Calculated properties

| crystal | case | method | remark | initial-state part of the Hf 4f7/2 shift (relative to Hf bonded to 3 N and 5 C in gaseous HfCp(NMe2)3) [eV] |
|---|---|---|---|---|
| bare Ge(100), with buckled dimers (p(2×2)) | Hf atom (bonded to 3 N and 5 C, and to Ge of the surface) of intact adsorbed HfCp(NMe2)3, coverage 0.78 per nm² | r2SCAN ΔSCF on r2SCAN+rVV10 geometries | not checked against measurements; partly dissociated, with a bond stretched by over 18%; less sure for a transition metal in a compound | 2.89 |